Simulation summary

[r2SCAN+U] Na4VO4 (space group P-1): electric field gradient (EFG) Vzz at vanadium nuclei = -6.14 ×10²¹ V/m², EFG asymmetry (V) = 0.56, absolute value of eQV_zz/h at the vanadium nucleus = 7.72 MHz, highest-frequency V NQR line = 1.60 MHz
[r2SCAN+rVV10] OsTe2Cl12 (space group P-1): energy offset ΔE to the next same-spin valence band = 0.41 eV
[r²SCAN] VCoRuSi (space group F-43m): unscreened plasma energy of the conduction electrons = 1.62 eV, energy of the lowest-lying plasmon = 20.76 eV, percentage of solar radiation absorbed by an opaque slab = 48 %, luminous transmittance of a 10 nm thick film = 15 %, mean imaginary dielectric constant ε₂ due to interband transitions at wavelengths of 800 to 2500 nm = 23
[r2SCAN+U] MnIn2GeO6 (space group R3): E above hull = 37 meV atom⁻¹, mass per unit volume = 6.54 g/cm^3
[r2SCAN+rVV10] C13H13ClN4O7 (space group P-1): E above hull = 486 meV atom⁻¹, E_coh per atom = 4.67 eV/atom, mass per unit volume = 1.68 g/cm^3
[r2SCAN+rVV10] CsMgCd3As3 (space group Pmm2): hole mass parallel to the c-axis = 0.82 m_0, hole effective mass along the b axis = 1.0 m_0, m*h,a = 1.1 m_0
[r²SCAN] VPd2Au2 (space group I4/mmm): B0 = 161 GPa
[r2SCAN+U] ZnNiGeO4 (space group P4_122): Ge 4p orbital occupancy per atom = 0.9, occupied Ge 4p band center relative to the valence band maximum = -5.31 eV, O 2p orbital occupancy per atom = 5.2, occupied O 2p band center relative to the valence band maximum = -3.42 eV
[r²SCAN] La2Sc3 (space group R-3m): optical reflectivity R at 450 nm = 66 %, optical reflectivity R at 550 nm = 65 %, optical reflectivity R at 633 nm = 65 %, optical reflectivity R at 650 nm = 66 %
[HSE06] C9H4Cl3IO (space group P-1): calculated band gap Eg = 4.4 eV
[r²SCAN] Pd8InBi2 (space group Immm): heat of formation = -0.3 eV/atom
[r²SCAN] HfAu2 (space group I4/mmm): λ at the reflectance dip = 630 nm, R_min at the reflectivity dip = 42 %
[r²SCAN] Ba2ZnSn (space group Fm-3m): N(EF) = 0.030 per eV per atom
[r²SCAN] Ni7GeSb2P2 (space group I4/mmm): unscreened plasma frequency = 4.10 eV, √⟨v_F²⟩ = 4.60 ×10⁵ m/s, product of resistivity and mean free path = 16.3 ×10⁻¹⁶ Ω m², lowest Drude plasma frequency = 1.23 eV, maximum plasma frequency = 4.95 eV, ρλ product along the best axis = 11.4 ×10⁻¹⁶ Ω m²
[r²SCAN] YZn2In (space group Pmma): shortest Zn–Zn distance = 2.58 Å, closest Zn–In contact distance = 2.84 Å, closest Y–Zn contact distance = 2.97 Å
[r²SCAN] CaRu2PN (space group Cmcm): unscreened plasma frequency = 3.84 eV, √⟨v_F²⟩ = 4.90 ×10⁵ m/s, product of resistivity and mean free path = 16.9 ×10⁻¹⁶ Ω m², lowest Drude plasma frequency = 3.02 eV, maximum plasma frequency = 4.32 eV, ρλ product along the best axis = 13.8 ×10⁻¹⁶ Ω m²
[r2SCAN+rVV10] BaRuSnP (space group P4/nmm): DOS at the Fermi level (SOC included) = 0.34 per eV per atom
[r²SCAN] Ca2TiRh5Si2 (space group P4/mbm): unscreened plasma frequency = 3.48 eV, √⟨v_F²⟩ = 4.92 ×10⁵ m/s, product of resistivity and mean free path = 20.7 ×10⁻¹⁶ Ω m², lowest Drude plasma frequency = 2.39 eV, maximum plasma frequency = 4.98 eV, ρλ product along the best axis = 9.75 ×10⁻¹⁶ Ω m²
[r²SCAN] Rb2Ni2NpS4 (space group C2/m): calculated SOC-corrected band gap = 0.00 eV
[r²SCAN] CeMgPd5P2 (space group P4/mmm): unscreened plasma energy of the conduction electrons = 3.17 eV, minimum unscreened ħω_p over polarizations = 2.64 eV, energy of the lowest-lying plasmon = 13.37 eV, −Re(ε)/Im(ε) at a wavelength of 633 nm = 0.43, percentage of solar radiation absorbed by an opaque slab = 40 %, luminous transmittance of a 10 nm thick film = 25 %
[r²SCAN] Sr2Au3Zn4In (space group P-4m2): 400–700 nm absorption cross section per volume of a sphere in water in the small-particle limit = 23 μm²/μm³, 700–1350 nm absorption cross section per volume of a sphere in water in the small-particle limit = 4.1 μm²/μm³
[r2SCAN+rVV10] Rb3Bi3US8 (space group R-3m): electric field gradient (EFG) Vzz at rubidium nuclei = -5.46 ×10²¹ V/m², EFG asymmetry (Rb) = 0.39, absolute value of eQV_zz/h at the rubidium nucleus = 17.6 MHz, highest-frequency Rb NQR line = 9.04 MHz, electric field gradient (EFG) Vzz at bismuth nuclei = 7.22 ×10²¹ V/m², EFG asymmetry (Bi) = 0.85
[r²SCAN] Ba2Ir3O8 (space group C2/m): elastic stiffness constant C44 = 40.3 GPa, elastic stiffness constant C55 = 49.6 GPa, elastic stiffness constant C66 = 11.5 GPa, elastic stiffness constant C15 = -2.4 GPa, elastic stiffness constant C25 = -7.1 GPa, elastic stiffness constant C35 = -15.4 GPa
[HSE06] CsBa(BH4)3 (space group P2_12_12): calculated band gap Eg = 7.3 eV
[r²SCAN] LiAg3F4 (space group Pmn21): E above hull = 73 meV atom⁻¹, E_coh per atom = 3.30 eV/atom, mass per unit volume = 5.65 g/cm^3
[r²SCAN] Y2ZrAs3 (space group I4/mmm): 400–700 nm absorption cross section per volume of a sphere in water in the small-particle limit = 12 μm²/μm³, 700–1350 nm absorption cross section per volume of a sphere in water in the small-particle limit = 10 μm²/μm³
[r2SCAN+U] CaV3O8 (space group C2/m): E above hull = 16 meV atom⁻¹, mass per unit volume = 3.34 g/cm^3
[r²SCAN] Gd4Zr3O12 (space group P-1): energy offset ΔE to the next same-spin valence band = 0.01 eV
[r2SCAN+rVV10] CsBeVTe3 (space group P2_1/m): absolute value of eQV_zz/h at the beryllium nucleus = 0.218 MHz, highest-frequency Be NQR line = 0.109 MHz, electric field gradient (EFG) Vzz at vanadium nuclei = 3.88 ×10²¹ V/m², EFG asymmetry (V) = 0.32, absolute value of eQV_zz/h at the vanadium nucleus = 4.88 MHz, highest-frequency V NQR line = 1.04 MHz
[r2SCAN+rVV10] C3S8 (space group P-1): conduction-band density-of-states effective mass = 2.7 m_0, effective density of states for electrons at room temperature = 1.1e+20 cm⁻³, energy separation to the next conduction band = 0.18 eV, hole effective mass = 1.5 m_0, density-of-states mass md* for holes = 2.2 m_0, NV (300 K) = 8.2e+19 cm⁻³
[r²SCAN] stannite Cu2ZnGeSe4 (space group I-42m): B0 = 68 GPa
[r²SCAN] Ni12SnSb3 (space group P4/mmm): unscreened plasma frequency = 3.24 eV, √⟨v_F²⟩ = 2.57 ×10⁵ m/s, product of resistivity and mean free path = 13.4 ×10⁻¹⁶ Ω m², lowest Drude plasma frequency = 2.80 eV, maximum plasma frequency = 3.44 eV, ρλ product along the best axis = 11.5 ×10⁻¹⁶ Ω m²